formula & case & functional & smallest bond length between N of the adsorbate and Rh of the surface [Å] & d_max(N-H) within the adsorbate [Å] \\
\hline
NH2 on the (111) face of rhodium precovered by N,N′-dimethylacetamidinate at 2.5 per nm² & 1.57 nm² cell, Me-amd: N,N'-dimethylacetamidinate & rev-vdW-DF2 & 2.08 & 1.03 \\